* La4Pt3Au [Pmm2]: r²SCAN formation energy -1.18 eV/atom
* Na3ReBr8 [C222]: r2SCAN+rVV10 formation energy -1.00 eV/atom
* CdIr2F12 [C2/c, no. 15]: r²SCAN formation energy -1.83 eV/atom
* V10Si6N [P-31m, no. 162]: r²SCAN formation energy -0.75 eV/atom
* MgCrIr2 [P4/mmm, no. 123]: r²SCAN formation energy -0.32 eV/atom
* FeNiRh4In2 [P4/mmm]: r²SCAN formation energy -0.28 eV/atom
* Zr6CoSb2 [P-62m, no. 189]: r²SCAN formation energy -0.61 eV/atom
* La3Te [Pnma, no. 62]: r2SCAN+rVV10 formation energy -0.90 eV/atom
* PuMgSnH [P4/nmm, no. 129]: r²SCAN formation energy -0.51 eV/atom
* NpCmPo6 [Amm2, no. 38]: r2SCAN+rVV10 formation energy -0.79 eV/atom
* SrSn8 [I4/mmm, no. 139]: r²SCAN formation energy 0.01 eV/atom
* V3SiN [Cmcm, no. 63]: r²SCAN formation energy -0.90 eV/atom